First-principles data

Q: What does PBEsol give for the Co-Pd compound Co₅Pd₂ (space group C2/m)?
A: The distance from cobalt to the closest atom in its first coordination shell is 2.368 angstrom and the maximum first-shell bond length around cobalt is 2.761 angstrom.

Task: estimate the r2SCAN+SOC result for the Au-Ag-Pb compound AuAgPb₃ (space group C2).
Answer: average DOS within approximately ±0.2 eV of the Fermi level 0.401 states/eV per atom

Task: estimate the MS2 result for zinc-blende AlSb.
Answer: hole effective mass (harmonic mean over directions) 0.225 m₀
Experiment gives AlSb (F-43m) a hole mass of 0.4 m_e (zincblende, 300 K).

Task: estimate the BLYP result for wurtzite AlN.
Answer: Hill shear modulus 127.2 GPa, modulus of elasticity (Hill average) 309.2 GPa, elastic tensor component C11 365.7 GPa, elastic tensor component C12 109.3 GPa and elastic tensor component C13 78.26 GPa
In the lab, it shows a shear modulus of 131 GPa, a Young's modulus of 350 GPa (hexagonal, ceramic), a C11 of 410 GPa (wurtzite, 300 K), a C12 of 149 GPa (wurtzite, 298 K) and a C13 of 99 GPa (wurtzite, 298 K).

Q: What does PBE+D3(BJ) give for InGaS2 (space group R3m) (+1% biaxial strain in the (0001) plane)?
A: The hole effective mass (harmonic mean over directions) is 0.283 m₀, the E_strained − E_unstrained is 1.433 meV atom⁻¹ and the average in-plane stress (σ_xx + σ_yy)/2 (tensile > 0) is 1.036 GPa.

Task: estimate the TPSS result for a two-dimensional structure of Sn₃MgO₄ (tin magnesium oxide) (ε_biax = +0.75% in plane) (remark: doubtful).
Answer: electron affinity (EA) 1.9 eV

Task: estimate the revPBE result for O3-LiCoO₂ (under uniaxial strain of +3% in the [0001] direction).
Answer: E_strained − E_unstrained 4.219 meV atom⁻¹ and uniaxial stress (+ tensile, − compressive) 5.641 GPa

Task: estimate the r2SCAN result for Hf₂SnSiO₈ (space group I4̄m2) (under uniaxial strain of +2.4% in the [110] direction).
Answer: computed direct band gap 4.170 eV

Task: estimate the PBEsol result for Y₂AlBN₄ (space group Pm).
Answer: CBM effective mass 0.53 m₀

Q: What does PW91 give for the Rh-Cu compound RhCu (space group Pm3̄m) (P = 12 GPa)?
A: The atomic volume is 13 A^3/atom.

Q: What does LDA give for IrCoSi₂ (iridium cobalt silicide) (space group Pmc2₁)?
A: The computed VBM–CBM gap is 0.0 eV.

Task: estimate the PBE result for the Co-Ni-Pd compound Co₃Ni₂Pd (space group P3̄m1).
Answer: ΔH_f 0.1 eV/atom

Q: What does HSEsol give for 2H-CuAlO2 (space group P63/mmc)?
A: The computed direct band gap is 3.895 eV.

Q: What does PBEsol give for the Ni-Ag-Al compound Ni₃Ag₃Al₂ (space group R3m) (P = 20 GPa)?
A: The atomic volume is 12 A^3/atom.

Task: estimate the MACE-MPA-0 (machine-learned potential) result for Ag₂Ta₂P₃Cl₃ (space group Amm2).
Answer: Hill shear modulus 25.24 GPa and modulus of elasticity (Hill average) 66.26 GPa

Task: estimate the GFN1-xTB (tight binding) result for InGa₅Sc₂N₈ (indium gallium scandium nitride) (space group P4̄2m) (under uniaxial strain of -2% in the [001] direction).
Answer: atomic volume 12 A^3/atom